{"compound": "Ni₃Pt₄Co", "space_group": "I4/mmm", "method": "DFT-PBEsol", "net magnetization [Bohr magnetons per atom]": 0.7}
{"compound": "ZnTiH6", "space_group": "R-3m", "method": "rSCAN", "remark": "doubtful: it includes the strain energy of another functional's geometry", "formation enthalpy [eV atom⁻¹]": 0.3}